Calculated properties

[one-shot HSE06 on r²SCAN+rVV10 orbitals and geometries] slab model of the orthorhombic Pca21 ZrO₂ (100) surface (free-standing, 6 cation layers), polar axis c, with 2 HF taken up on each face per 26 Å² cell (remark: this method missed its lab check; sensitive to the arrangement of H; the k-mesh can miss a band edge): ionisation energy (from the bulk band edge, mean of both faces) = 8.36 eV
[r²SCAN+rVV10] m-Hf₀.₅Zr₀.₅O₂ (111) slab in vacuum (P21/c, 6 cation layers), Hf and Zr in alternate planes, bare (remark: not checked against measurements; the k-mesh can miss a band edge): ionisation energy (mean of both faces) = 7.13 eV, electron affinity (mean of both faces) = 2.92 eV, calculated band gap (counting any surface states) = 4.21 eV